Hf3Mn2In (Cmmm), lattice parameters set to Hf3Ti2In values by PBEsol => lowest zone-center optical phonon frequency (negative if imaginary) 75.59 cm⁻¹
SrPbNb2O8 (C2/m) by HSE12s (remark: doubtful) => harmonic mean of the directional hole effective masses 1.742 m₀